Computed values

According to ωB97X-D3(BJ), gaseous TeF3⁺ (singlet, cation of: tellurium trifluoride) has a q$_{Hirshfeld}$(Te) of 1.24 e and a Hirshfeld (stockholder) charge of each F atom of -0.08 e.

According to ωB97X-D3(BJ), gaseous TeO3⁻ (doublet, anion of: tellurium trioxide) has a q$_{Hirshfeld}$(Te) of 0.51 e, a Hirshfeld (stockholder) charge of each O atom of -0.50 e, a spin population (Hirshfeld) of the tellurium atom of 0.28 and a Hirshfeld spin population on each O atom of 0.24.

According to ωB97X-D3(BJ), gaseous TeCl⁻ (singlet, anion of: tellurium monochloride) has a q$_{Hirshfeld}$(Te) of -0.64 e and a q$_{Hirshfeld}$(Cl) of -0.36 e.

According to ωB97X-D3(BJ), gaseous Te(OH)2 (name: dihydroxotellurium) has a q$_{Hirshfeld}$(Te) of 0.30 e and a net charge of each hydroxo group from Hirshfeld population analysis of -0.15 e.

According to ωB97X-D3(BJ), gaseous Te(vinyl)Cl⁺ (doublet, cation of: chloro(vinyl)tellurium) has a q$_{Hirshfeld}$(Te) of 0.73 e, a total Hirshfeld charge on the vinyl (C2H3) moiety of 0.21 e, a q$_{Hirshfeld}$(Cl) of 0.06 e, a spin population (Hirshfeld) of the tellurium atom of 0.70, a spin population on the CH=CH2 group (Hirshfeld) of 0.20 and a spin population (Hirshfeld) of the chlorine atom of 0.10.

According to ωB97X-D3(BJ), gaseous TeO2Br⁺ (singlet, rearranged, cation of: bromodioxotellurium) has a q$_{Hirshfeld}$(Te) of 0.96 e, a Hirshfeld (stockholder) charge of each O atom of -0.07 e and a q$_{Hirshfeld}$(Br) of 0.19 e.